tetragonal Fe$_{2}$Pt$_{3}$Ni$_{3}$ in P4mm
functional: PET-OMat-S (machine-learned potential)
elastic modulus C$_{44}$: 119.8 GPa
ν$_{H}$: 0.243
v$_{L}$ (polycrystal): 4.372 km/s
transverse wave speed c$_{T}$ in a polycrystalline solid: 2.548 km/s
elastic-constant Debye temperature T$_{D}$: 357.5 K

SnBiGaSe4, sheet
functional: HSE03
remark: doubtful
ionization energy: 5.54 eV

orthorhombic ordered PbS$_{0.5}$Se$_{0.5}$ in Pmn2$_{1}$, at the lattice parameters of Sn$_{2}$SSe
functional: rev-vdW-DF2
mean nearest-neighbour (NN) spacing: 2.847 angstrom
average distance from the Pb site to its 3 nearest neighbors: 2.923 angstrom

rhombohedral FePtNi$_{2}$ in R$\bar{3}$m
functional: vdW-DF
heat of formation: -0.04 eV per atom

tetragonal BaSrHfTiO$_{6}$ in P4/nmm, at the lattice parameters of BaSrHfZrO$_{6}$
functional: r2SCAN0
theoretical electronic band gap: 4.07 eV

TiSiO4 in Cmcm
functional: r2SCANh
theoretical minimum vertical band gap: 3.041 eV

tetragonal ordered Sn$_{0.1}$Si$_{0.9}$ in I$\bar{4}$
functional: HSE06@PBE
theoretical electronic band gap: 1.13 eV

orthorhombic Mn$_{2}$CoNi in Pmmm, ε$_{biax}$ = +2.4% in the (010) plane
functional: PBE
a-axis lattice constant: 2.572 angstrom
b-axis length: 3.473 angstrom
lattice constant c: 5.150 angstrom
crystallographic density D$_{x}$: 8.214 g/cc
mean nearest-neighbour (NN) spacing: 2.505 angstrom
distance from cobalt to the closest atom in its first coordination shell: 2.496 angstrom

trigonal ordered Cd$_{0.5}$Zn$_{0.5}$Se in P3m1
functional: PBEsol
average volume per atom: 25.2 Å^3/atom

monoclinic EuCaMn$_{4}$P$_{4}$ in P2/m, ε$_{biax}$ = -1.6% in the (001) plane
functional: PBE
average volume per atom: 16.6 Å^3/atom

3R-copper indium oxide, ε$_{biax}$ = +0.8% in the (10$\bar{1}$0) plane
functional: PBE
theoretical electronic band gap: 0.17 eV

tetragonal MgPd$_{6}$Au in P4/mmm, ε$_{biax}$ = +4.5% in the (110) plane
functional: PET-OMAD-S (machine-learned potential)
strain energy: 46.56 meV/atom
mean in-plane normal stress in the tension-positive convention: 10.61 GPa

orthorhombic Nb$_{3}$ZrO$_{8}$ in Cmmm
functional: PW91
remark: doubtful: it includes the strain energy of another functional's geometry
heat of formation: -2.76 eV per atom

orthorhombic TiTaO$_{4}$ in Pnc2
functional: PET-OMat-S (machine-learned potential)
average volume per atom: 11.4 Å^3/atom

tetragonal GeHf$_{5}$N$_{8}$ in I$\bar{4}$
functional: PBE
remark: doubtful: the cell is unstable against strain in DFT
elastic modulus C$_{11}$: 136.5 GPa
elastic modulus C$_{12}$: 144.7 GPa
elastic modulus C$_{13}$: 68.21 GPa
elastic modulus C$_{33}$: 69.14 GPa
elastic modulus C$_{44}$: 50.74 GPa

fluorite-type CoSi2 in Fm-3m, +1% biaxial strain in the (001) plane
functional: GFN1-xTB (tight binding)
lowest ω$_{opt}$(Γ) (< 0 if imaginary): 291.1 cm^-1

Sn3Pb2Si in Cm, on the lattice of Sn3Ge2Si
functional: r²SCAN
mean nearest-neighbour (NN) spacing: 2.904 angstrom
average distance from the Pb site to its 4 nearest neighbors: 3.050 angstrom

Al3Ga3N4As2 in P3m1, +1.6% biaxial strain in the (0001) plane
functional: PBEsol
out-of-plane strain ε$_{⊥}$ for the (0001) orientation: -1.054 %

hexagonal Ti$_{3}$Al$_{3}$C$_{5}$ in P6$_{3}$/mmc, ε$_{biax}$ = +2% in the (0001) plane
functional: PBE
theoretical electronic band gap: 0.00 eV

trigonal GaAlNAs in P3m1, at the lattice parameters of GaAlNP
functional: r²SCAN
remark: doubtful
N(E) within ~0.2 eV of E$_{F}$: 0.106 states/eV per atom

tetragonal ZnBiAlS$_{4}$ in I$\bar{4}$
functional: LDA
crystallographic density D$_{x}$: 4.442 g/cc
mean nearest-neighbour (NN) spacing: 2.327 angstrom
a-axis lattice constant: 5.240 angstrom
lattice constant c: 11.70 angstrom
average distance from the Bi site to its 4 nearest neighbors: 2.675 angstrom

rock-salt vanadium(II) oxide in Fm$\bar{3}$m
functional: PBEsol
remark: not the ground state; doubtful; without LO-TO splitting
top zone-centre optical mode: 243 cm^-1

monoclinic GeZrO$_{4}$ in P2$_{1}$/m, [010] axis strained uniaxially by -1%
functional: HSE06@PBE
theoretical minimum vertical band gap: 5.747 eV

monoclinic TaNbSb$_{2}$O$_{10}$ in Pm, ε$_{biax}$ = -0.75% in the (100) plane
functional: PBEsol
average volume per atom: 13.6 Å^3/atom